DFT results

α-quartz germanium dioxide [P3_221], (0001)-oriented surface, 9.5 Å film
functional: rigid-ion Morse (force field)
surface energy: 1.22 J/m2

monoclinic Ni2GeSi [P2_1/m], (010)-oriented surface, 6.9 Å film
functional: DFT (PBE)
surface energy: 1.57 J/m2

MnP-type nickel germanide, (001)-oriented surface, 11.5 Å film
functional: PET-OMAD-S (machine-learned potential)
surface energy: 1.48 J/m2

Ta2WRu [P4/mmm], (110) surface, 4.5 Å film
functional: DFT (PBEsol)
surface energy: 2.94 J/m2

chalcopyrite silver aluminum telluride, (110)-oriented surface, 8.8 Å film
functional: DFT-LDA
surface energy: 0.42 J/m2

hexagonal MoSn2 [P6_222], (0001)-oriented surface, 9.8 Å film
functional: MACE-MPA-0 (machine-learned potential)
surface energy: 0.76 J/m2

tetragonal niobium digermanide [I4/mmm], (001)-oriented surface, 17.0 Å film
functional: SevenNet-0 (machine-learned potential)
surface energy: 0.70 J/m2

monoclinic ScGa2Al3N6 [C2/m], (010)-oriented surface, 13.4 Å film
functional: RPBE
remark: doubtful: it includes the strain energy of another functional's geometry
surface energy: 2.51 J/m2